DFT results

r2SCAN+rVV10 run on SiOCH model surface of methylated a-SiO₂ (2.8 Si-CH₃/nm², 1.4 OH/nm²), reaction O-H* + CCTBA → O-Co2(CO)6(C6H10·H)* (CCTBA = dicobalt hexacarbonyl tert-butylacetylene), 1.45 nm² cell (remark: not checked against measurements; one patch of a glass that a learned potential made; the slab may have a lower form) finished: reaction energy from the separated reactants to the adsorbed products = 0.21 eV
HSE06-D3(BJ)//r2SCAN+rVV10 run on a-HfO₂ slab with 6.7 surface OH per nm², reaction O-H* + HfCp(NMe2)3 → O-Hf(C5H5)(NMe2)2* + HNMe2 (HfCp(NMe2)3 = (cyclopentadienyl)tris(dimethylamido)hafnium) at a full inhibitor layer of trimethoxy(phenyl)silane (bound by SiPh(OMe)3 + H* → SiC8H11O2* + CH4O; 2.5 per nm²), less one molecule per cell,, 1.19 nm² cell (remark: not checked against measurements; a surface atom is drawn up, over an unknown barrier; one patch of a glass that a learned potential made; the reference layer relaxed to a lower form) finished: reaction energy from the separated reactants to the adsorbed products = -0.60 eV, overall energy change of reaction from isolated reactants to isolated products = -0.47 eV
r2SCAN+rVV10 run on bare TiN(100), reaction C2H5S2* → C2H4 + HS* + S* at a full inhibitor layer of 1,2-ethanedithiol (bound by ethanedithiol → C2H5S2* + ½ H2; 3.4 per nm²), 1.78 nm² cell (remark: this method missed its lab check on layers' densities and losses; other bonds change too; the products may lie far above their lowest places; the reference surface relaxed to a lower form) finished: ΔE_rxn (adsorbed products) = 0.40 eV